DFT results

Within DFT-PBEsol, Bi at the Σ9 (114)[1-10] symmetric tilt grain boundary in fcc Cu (one solute atom per 1.08 nm²) (remark: the same calculation in r2SCAN missed its lab check) is found to have a segregation energy at the most stable site, relative to a substitutional site in bulk Cu (negative = favorable segregation) of -1.00 eV.